Simulation summary

1. CH3CH2OH* → CH3CH2O* + H* on Cp-precovered Ir(111) (1.9 Cp/nm²), 1.61 nm² cell: harmonic transition-state theory on RPBE//rev-vdW-DF2 (remark: the layer has a lower arrangement that the search missed; the reactant is unbound in this method, so this means little) log10 kf(200 °C) in s⁻¹ 6.6, log10 kf(300 °C) in s⁻¹ 7.5, log10 kf(400 °C) in s⁻¹ 8.3
2. α-cristobalite SiO2(101) terminated by 4.9 non-geminal single silanol groups per nm², reaction O-H* + CoCl2(tmeda) → O-CoCl(tmeda)* + HCl (first ligand exchange; tmeda = tetramethylethylenediamine), 1.63 nm² cell: ωB97M-V//r2SCAN+rVV10 (remark: not checked against measurements) adsorption energy before reaction, E(adsorbed) − E(separated) -1.31 eV, reaction energy from separated reactants to separated products -0.12 eV, E_rxn at the most stable site found (separated products vs. separated reactants) -0.27 eV, reaction energy excluding product desorption (separated reactants to adsorbed products) -0.23 eV, desorption energy of the volatile product 0.12 eV
3. gas-phase reaction HfCpCl3 + Si(OCH3)(OSiH3)3 → Hf(CH3O)Cl3 + Si(OSiH3)3(cyclo[CHCHCHCHCH]), second reactant: a molecular model of a methoxy group; surface modeled: silica: transition-state theory with Eckart tunneling on ωB97M-V//ωB97X-D3(BJ) (remark: not checked against measurements; another of the model's groups binds in the highest saddle, which may lie too low) log₁₀ reaction probability per collision (100 °C, high-pressure limit) -25.7, log₁₀ reaction probability per collision (200 °C, high-pressure limit) -22.1, log₁₀ reaction probability per collision (300 °C, high-pressure limit) -19.7, log₁₀ reaction probability per collision (400 °C, high-pressure limit) -18.0
4. gaseous V(O)Me2, name: dimethyloxovanadium: G0W0@ωB97X-D3(BJ)//ωB97X-D3(BJ) (remark: not checked against measurements) ionization energy of occupied level 7, counted from the highest, degenerate levels grouped 13.9 eV, ionization energy of occupied level 8, counted from the highest, degenerate levels grouped 14.1 eV, ionization energy of occupied level 9, counted from the highest, degenerate levels grouped 21.7 eV, ionization energy of occupied level 10, counted from the highest, degenerate levels grouped 27.6 eV
5. alpha-aluminum oxide (R-3c, rhombohedral), defect pair of a C atom occupying an O lattice site and a Mg atom occupying an Al lattice site (CO–MgAl), charge 0, spin 1/2, about C1 symmetry, nucleus: Al with 5 O at 1.87 to 1.98 Å and 1 C at 1.94 Å, 1.94 Å from the atom with the most spin: r2SCAN on HSE06 geometries ²⁷Al CQ -12.1 MHz, Voronoi spin population of the atom -0.003 electrons
6. cubic ordered ZnSe0.25S0.75 (P-43m, cubic), Cr interstitial (Cr_{i}), an ordered alloy, with the pure elements as reservoirs: r2SCAN with HSE06 band edges (remark: a lower state may be missing; not checked against measurements) formation energy for EF in the middle of the band gap 1.87 eV, most stable charge state with the Fermi level at midgap 1 e
7. uncovered (0001) face of rhenium, surface Re atom (bonded to 9 Re, and to N of the adsorbate; 0.1 Å above the adsorbate-free surface's top heavy atom; one of 2 alike) beside the adsorbed product of the step SiMe3(NMe2) → SiMe3* + NMe2*, coverage 0.95 per nm²: r2SCAN on r2SCAN+rVV10 geometries (remark: the product may have lower forms) ground-state partial charge on Re from Bader analysis 0.16 e, net Bader charge of the core-ionized rhenium atom, core-hole charge included -0.33 e
8. HNMe2 adsorbed on diamond(111), with one H on each top C atom, coverage 1.14 per nm², intact: rev-vdW-DF2//r2SCAN+rVV10 (remark: not checked against measurements) adsorption energy, defined as E(adsorbate/surface) − E(surface) − E(free adsorbate) -0.26 eV
9. amorphous multicomponent oxide with In, Ga and Zn cations in a mole ratio of 10:1:1, O atom (neighbours Zn at 1.86 Å (which has 4 O), In at 2.08 Å (6 O), In at 2.14 Å (4 O); 2.7 Å from the defect) at an O vacancy (charge 0; the missing O was bonded to 2 In, 1 Ga and 1 Zn; nearest metals In at 1.4 Å, Ga at 1.7 Å, In at 2.5 Å, Zn at 2.6 Å and In at 3.5 Å), 1 eV broadening, energy scale calibrated to ZnO's measured peak: r2SCAN with a full core hole (remark: not checked against measurements; a learned potential made the glass) O K-edge absorption intensity at the top of peak 1 of 3 (as a cross section) 0.93 Mb, O K-edge absorption cross section at the 2nd of 3 peaks 0.85 Mb, maximum cross-section of the 3rd of 3 peaks in the O K-edge absorption spectrum 0.62 Mb
10. tetragonal IrO2 (iridium oxide) (P42/mnm, tetragonal), interstitial I (I_{i}) diffusion, in the fastest direction, along [001], under 1 bar each of HI and H2, as if the solution stayed dilute and no compound formed: r2SCAN+rVV10 + harmonic transition-state theory on rescaled r2SCAN geometries and vibrations (remark: not checked against measurements; the small cell strains the interstitial, raising its energy; in at least one functional the barrier is too small to resolve; reaching this path from the most stable site may cost more) log10 permeability in atoms/(m·s) at 100 °C -100.3, log10 permeability in atoms/(m·s) at 400 °C -48.4, log10 permeability in atoms/(m·s) at 800 °C -24.2
11. nitrogen diffusing along a symmetric Σ3 (111)[1-10] tilt grain boundary in BCC tantalum: r²SCAN (remark: this method missed its lab check) Q along [1-10] (formation + migration) 2.45 eV, Q along [11-2] (formation + migration) 2.45 eV, activation energy in the easiest direction minus the bulk value 0.90 eV, minimum Qgb plus segregation energy, relative to lattice diffusion 0.25 eV
12. SH/H-terminated Ge(100)-(2×1) (one of each per dimer, all SH on the same side of the dimer row), Hf atom (in C6H18HfN3; bonded to 3 N, and to S of the surface) of the adsorbed product of the step S-H* + Hf(NMe2)4 → S-Hf(NMe2)3* + HNMe2, coverage 0.78 per nm²: r2SCAN ΔSCF on r2SCAN+rVV10 geometries (remark: its lab check passed, but had no case like this; its calibration, in a metal, may not carry over; the product may have lower forms; less sure for a transition metal in a compound) EB(Hf 4f7/2) (adsorbate-free surface E_vac = 0, calibrated to one experimental line) 20.20 eV
13. Si_Hf + V_O complex at the (010)-plane 180° domain wall in Pca2₁ orthorhombic HfO2, with the tetragonal pattern kept and the polar layers in register, charge 0, defect at (0, 0, 0) and (0.25, -0.25, 0.25) of the non-polar parent's cell, 3-fold O site, one defect per 53 Å² of wall: r2SCAN on r2SCAN+rVV10 geometries (remark: not checked against measurements; the defect partly reverses its neighbours; the wall slides freely from some places) Eb to the domain wall (positive if attractive) 0.780 eV
14. surface reaction CH3CH(CH3)NCCH2_ads → CH3C(CH3)NCCH2_ads + H_ads on NiSi(010) terminated by both Ni and Si atoms (axis convention b < a < c): optB88-vdW//rev-vdW-DF2 (remark: not checked against measurements) surface reaction energy ΔE, each adsorbate in its own cell 0.15 eV
15. gas-phase abstraction SiH(N(CH3)2)3 + O → SiH(N(CH2)(CH3))(N(CH3)2)2 + OH: PBE0-D3(BJ)//ωB97X-D3(BJ) ΔrH(298 K) -56.7 kJ/mol
16. 4H-silicon carbide, defect pair of a Be atom occupying a Si lattice site and the F interstitial (Be_{Si}–F_{i}), 4H polytype, charge 0, spin 1/2, on the hexagonal site of Si, about Cs symmetry, nucleus: Be with 1 F at 1.52 Å and 2 C at 1.71 Å, part of the defect, 2.46 Å from the atom with the most spin: HSE p-orbital spin population in the atom's PAW sphere 0.011 electrons
17. an N vacancy with added H near the interface of pseudomorphic Al0.25Ga0.75N on GaN(0001), 1.0 Å into the Al0.25Ga0.75N from interface 1, the Ga face, (0001), of GaN against Al0.25Ga0.75N: r²SCAN (remark: one site in one model; the passivant doesn't stay bonded at the defect; not checked against measurements) E_bind of H (isolated-atom reference, positive = stable against loss of the atom), same charge +2 with and without the atom 3.35 eV, hydrogen binding energy referenced to the free atom (Fermi energy at the GaN valence-band maximum, positive if favourable) 3.26 eV, hydrogen binding energy referenced to the isolated atom (Fermi energy at the center of the GaN bandgap, positive if favorable) 2.08 eV
18. antipolar orthorhombic (Pbca) HfO2 with Ca on 6.25% of the cation sites and Ta on 12.5% of the cation sites, stress-free, one quasi-random Hf26Ta4Ca2O64 cell: GGA-PBEsol (remark: not checked against measurements) smallest of the three pseudocubic lattice parameters 4.991 angstrom, intermediate axis length of the pseudocubic unit cell 5.052 angstrom, largest pseudocubic lattice parameter 5.219 angstrom
19. W at the Hf site near the interface of a-HfO2 on ML WS2, 2.2 Å into the amorphous HfO2 from interface 1, at a site bonded to 7 O, Fermi level at the VBM of monolayer WS2, against bcc W and hcp Hf: HISS (remark: one site in one model; the defect moves or rebonds away from this site; a hybrid's energy for a metal is a doubtful reference; not checked against measurements) E^f (q = 0) 6.50 eV, E^f (q = -1) 8.40 eV, E^f (q = -2) 11.48 eV
20. Si dangling bond (Si_2O≡Si•) near the interface of the HfO2/SiO2 stack with Si(001) (model 2), 0.5 Å into the Si from interface 1, the upper (001) face of Si against SiO2, total charge -1, reaction: Si-H + H in a bond of the channel → bare Si + H2: HISS + transition-state theory with a kT/h prefactor (remark: one path at one site in one model; the bonds that change differ from those named; an end point may not be fully relaxed; the products have a lower arrangement; the same calculation in HSE06 missed its lab check) log10 kr (s⁻¹, ZPE-corrected, T = 125 °C) -1.1, log10 kr (s⁻¹, ZPE-corrected, T = 400 °C) 4.8
21. the reaction Si3H8* → SiH3SiH2* + SiH3* on Ni-terminated δ-Ni2Si(100) (axes b < a < c) precovered with 13.4 Si per nm², 1.05 nm² cell: harmonic transition-state theory on rev-vdW-DF2 (remark: this method missed its lab check on clean surfaces' barriers; the surface itself rearranges) log10 kf(200 °C) in s⁻¹ 5.5, log10 kf(300 °C) in s⁻¹ 6.6, log10 kf(400 °C) in s⁻¹ 7.4, log10 of the reverse reaction rate per site in s⁻¹ at unit coverages and 300 °C -6.0, base-10 logarithm of the reactive sticking coefficient at 300 °C -4.8
22. zinc-blende aluminum arsenide, defect pair of an O atom occupying an As lattice site and an O atom occupying an As lattice site (OAs–OAs), charge +2, C2v symmetry, local vibrational mode: the highest of 10 found about its light atoms, shared by the defect's O and O: HSE06 at r2SCAN's lattice (remark: further local modes may be missing) vibrational wavenumber in the harmonic approximation using a cell with 64 sites and a single k point 505 cm⁻¹
23. β-Si3N4(0001) with NH2 and NH coverages of 6.0 and 6.0 nm⁻², band of the antisymmetric Si-C stretch of CH3 bonded to Si (mixed with the rock of CH3 bonded to Si; the lower in wavenumber of 2 such; one mode per cell) at the reacting site after the step N-H* + SiMe3(NMe2) → N-SiMe2(NMe2)* + CH4, 1.5 nm² cell: GGA-PBEsol (remark: the product may have lower forms) average interatomic distance in the bonds that stretch 1.877 angstrom
24. hexagonal TaN (tantalum nitride) (P-62m, hexagonal), Ti diffusion by exchange with a vacancy, on Ta's site, paired with a vacancy of Ta, rich limits set by the pure elements or spontaneous vacancies, ignoring other compounds: r²SCAN (remark: this method missed its lab check; may not be converged with the cell's size; diffusion in real samples may be far faster) Ta-rich activation energy for diffusion via equilibrium vacancies 6.84 eV, N-rich activation energy for diffusion via equilibrium vacancies 4.14 eV